DFT results

Calculations on Sr2Rh3 (R-3m) with r2SCAN meta-GGA yield a total magnetic moment per atom of 0.00 μB per atom.
Calculations on orthorhombic CdMgO4Pt (Imma) with r2SCAN meta-GGA yield a total magnetic moment per atom of 0.00 μB per atom.
With r²SCAN+U+rVV10, we obtain for krautite (MnHAsO4·H2O) a total magnetic moment per atom of 0.00 μB per atom.
Calculations on trigonal Pt8Sb (P-3m1) with r2SCAN meta-GGA yield a total magnetic moment per atom of 0.00 μB per atom.
With r2SCAN meta-GGA, we obtain for LaAgPb2 (P4/mmm) a total magnetic moment per atom of 0.00 μB per atom.
With r²SCAN+rVV10, we obtain for monoclinic MoO8Si7Sr24 (Pm) a total magnetic moment per atom of 0.00 μB per atom.
With HSE06 hybrid DFT, we obtain for orthorhombic Ca5O8Pb2 (Immm) a total magnetic moment per atom of 0.00 μB per atom.
Calculations on cubic Pb7Te8Tl (Fm-3m) with r²SCAN+rVV10 yield a total magnetic moment per atom of 0.00 μB per atom.